Calculated properties

Formula	Space group	System	Functional	Static ε$_r$
SnGeSiO$_6$	P312, No. 149	-4.5% (0001) biaxial strain, out-of-plane dimension fixed	PBEsol	11
Zn2SnGeO6	R3	-	PBEsol	16